DFT results

Compound; Symmetry; Functional; Remark; Lowest ω_opt(Γ) (< 0 if imaginary) [cm^-1]
La6PSb5; C2/m; MACE-MPA-0 (machine-learned potential); -; 68.71
monoclinic Fe3CoNi6; P21/m; PET-OMat-S (machine-learned potential); -; 108.2
Ge2PtS2Te2; C2/m; PET-OMAD-S+D3(BJ) (machine-learned potential); doubtful: it relaxed to a cell whose proportions differ from the given one's by over 8%; 43.83
CrCo5; Cm; MACE-MPA-0 (machine-learned potential); -; 137.8